We ran r2SCAN+rVV10 on Ga4Al2As5Sb (space group No. 156) and found that its calculated smallest direct gap is 0.289 eV.
We ran MS-PBEl on NbMo5 (space group Cmmm) and found that its DOS near EF (about ±0.2 eV) is 0.515 states/eV per atom.
We ran PBEsol on LaScSe2O2 (space group No. 41) and found that its volume is 17.8 A^3/atom.
We ran HSE06 on GaAl2As2Sb (space group No. 6) and found that its volume is 24.9 A^3/atom.
We ran r2SCAN+rVV10 on CdPb2I6 (space group No. 12) and found that its average of the 6 shortest interatomic distances from the Cd site is 3.032 Å.
We ran HISS on stannite Cu2CdSnSe4 (space group I-42m) and found that its calculated smallest direct gap is 1.010 eV. Experimentally, it has a band gap of 0.9 eV (stannite, 298 K).
We ran PBEsol on CaVZnF6 (space group No. 149) ((0001) plane strained biaxially by +2.4%) and found that its lowest optical phonon frequency at Γ (imaginary shown as negative) is 106.6 cm^-1.
When Li2TlP (space group No. 225) is calculated with MACE-MPA-0 (machine-learned potential), the volume is 18.2 A^3/atom.
We ran SevenNet-0 (machine-learned potential) on W3Si4 (space group No. 139) and found that its volume is 14.1 A^3/atom.
We ran WC on zirconium dialuminide (space group No. 191) (uniaxial strain ∥ [1-100]: -3%) and found that its DOS near EF (about ±0.2 eV) is 0.379 states/eV per atom and its mean Fermi speed is 6.359 10⁵ m/s.
We ran SCAN+rVV10 on Ag5Sn (space group No. 10) and found that its volume is 17.9 A^3/atom.
We ran PET-OMat-S (machine-learned potential) on ordered Rb0.5K0.5Sr0.75Ca0.25Sb (space group No. 42) and found that its volume is 44.6 A^3/atom.
We ran HSE06 on CaPtP (space group No. 194) and found that its volume is 20.0 A^3/atom.
We ran PBEsol+SOC on Ti2NiAg (space group No. 123) (constrained to the Sc2NiAg lattice) and found that its DOS near EF (about ±0.2 eV) is 1.633 states/eV per atom, its maximum local spin moment is 0.545 μB and its largest absolute orbital contribution to an atom's magnetic moment is 0.007 μB.
We ran rVV10 on zinc diiodide (space group No. 164) (constrained to the ZnAt2 lattice) (remark: without LO-TO splitting) and found that its maximum zone-center phonon frequency (no LO-TO splitting) is 138 cm^-1.
We ran PBEsol on KLaAg2I6 (space group No. 146) and found that its bulk elastic modulus is 23 GPa.
When Sc4AgAl3 (space group No. 47) is calculated with HSE06, the volume is 19.6 A^3/atom.
We ran HSE06 on Ni4Zn3Al (space group No. 139) (remark: without LO-TO splitting) and found that its maximum zone-center phonon frequency (no LO-TO splitting) is 324 cm^-1.
When TiNb5 (space group No. 187) is calculated with PBEsol, the E_form is 0.18 eV atom⁻¹.
When ordered Sr0.5Ca0.5S (space group No. 166) is calculated with GLLB-SC, the electron effective mass m* is 0.45 mₑ.
We ran r2SCAN on YAgAs (space group No. 194) (constrained to the YPdAs lattice) and found that its c-axis resistivity scaling figure of merit (ρ0λ) is 10.66 10⁻¹⁶ Ω m².
We ran r2SCAN on BaCu (space group R-3m) and found that its ρ is 4.654 g cm⁻³, its average nearest-neighbor distance ⟨dNN⟩ is 2.936 Å, its cell parameter a is 4.455 Å, its lattice constant c is 25.02 Å and its average of the 6 shortest interatomic distances from the Ba site is 3.302 Å.
We ran OFR2 on Sc2RuIr (space group No. 123) and found that its volume is 16.2 A^3/atom.
We ran r2SCAN+D3(BJ) on BiNO2F6 (space group No. 65) (under an applied pressure of 6 GPa) (remark: without LO-TO splitting) and found that its maximum zone-center phonon frequency (no LO-TO splitting) is 2459 cm^-1.